Computed values

- In6AlGaN8 (Cm): r²SCAN hole effective mass m_h* harmonically averaged over directions 0.236 m0, energy relative to the composition-weighted average of In3GaN4 and In3AlN4 in their Cm forms 0.557 meV per atom
- orthorhombic GaB2As3 (Imm2, no. 44): PBE0@PBE calculated E_gap 1.79 eV
- Na2MgCl4 (Pbam), (100) surface, 13.7 Å film: GGA-PBEsol E_surf 0.34 J m⁻²
- matlockite PbFCl, neutral F vacancy, 24-site supercell: HSE06@PBE (remark: doubtful) calculated gap between the highest occupied and lowest unoccupied levels 0.682 eV
- orthorhombic ordered Hf0.25Zr0.75O2 (Amm2, no. 38), Ta-for-Zr substitution (site 1 of 2), substituted fraction x = 1/6: GGA-PBE net spin magnetic moment per cell 0.969 Bohr magnetons
- ScVC2 (R-3m), (11-20) surface, 4.6 Å film: PET-MAD-S 1.6 (machine-learned potential) E_surf 2.98 J m⁻²
- TaWSe4 (P-6m2), under +0.5% of biaxial strain in the (0001) plane: PBE+D3(BJ) average DOS within approximately ±0.4 eV of the Fermi level 0.366 states/eV per atom
- IrCo2 (Immm), (100) surface, 6.4 Å film: GGA-PBEsol (remark: doubtful) average DOS within approximately ±0.2 eV of the Fermi level 2.116 states/eV per atom
- cubic tin lead telluride (Sn3PbTe4) (Pm-3m, no. 221): GGA-PBE largest normal-mode wavenumber at the simulation cell's Brillouin-zone center 81.98 1/cm
- ZrO2, (001) film, about 8 Å thick, with Ge for the outermost Zr: HSE06@PBE E_vac − E_VBM 8.30 eV
- Mg6Cu16Si7-type Hf6Ni16Ge7: GGA-PBE (remark: doubtful: it includes the strain energy of another functional's geometry) formation energy from the elements -0.57 eV atom⁻¹
- hexagonal hafnium titanium molybdenum nitride (Hf3TiMo2N6) (P-62m, no. 189): PET-MAD-S 1.6 (machine-learned potential) compression modulus 255 GPa
- trigonal gallium phosphide (GaP) (P3m1, no. 156), Zn-for-Ga substitution, substituted fraction x = 1/18: GGA-PBEsol (remark: doubtful) ΔE_sub 0.81 eV
- Pb5S4Se (R-3m): GGA-PBEsol unit cell dimension a 4.202 Å, unit-cell edge length c 51.44 Å, volumetric mass density 7.874 g/cm³, average nearest-neighbor distance ⟨d_NN⟩ 2.963 Å, shortest interatomic distance 2.953 Å
- rammelsbergite (NiAs2) (Pnnm, no. 58), (001) face, t_film = 7.1 Å: r²SCAN average nearest-neighbor distance ⟨d_NN⟩ 2.271 Å, film thickness (nucleus to nucleus) 5.250 Å, shortest interatomic distance 2.251 Å
- orthorhombic ordered In0.4Ga0.6As(100) surface (Imm2, no. 44), t_film = 4.2 Å: MACE-MPA-0 (machine-learned potential) E_surf 0.44 J m⁻²
- Al2PAs (R3m): HSE calculated E_gap 2.10 eV
- tetragonal cobalt nickel silicide (Co3NiSi8) (I4/mmm, no. 139), neutral Co vacancy (site 1 of 2), 24-atom supercell, referenced to the pure elements: DFT-LDA formation energy E_f 2.90 eV
- β-MnO2(001) surface, t_film = 4.3 Å: GGA-PBE (remark: not the ground state) average DOS within approximately ±0.2 eV of the Fermi level 0.744 states/eV per atom, maximum spin magnetic moment on a single atom 2.576 Bohr magnetons
- Ag, film, in (0001) orientation,, about 7 Å thick, with indium in place of the outermost silver: PBE+D4 work function 3.60 eV
- CaBiS2F, sheet: GGA-PBE E_vac − E_VBM 5.14 eV
- CuPt-ordered In0.5Ga0.5As(11-20) surface, t_film = 6.2 Å: PET-OMAD-S (machine-learned potential) E_surf 0.56 J m⁻²
- orthorhombic Co-Pd-Ni compound CoPd2Ni(110) surface (Pmm2, no. 25), t_film = 6.4 Å: r²SCAN (remark: doubtful: it includes the strain energy of another functional's geometry) E_surf 1.62 J m⁻²
- Sn3S2Se4 (Cm): PBE+D3(BJ) m_e* 0.29 m0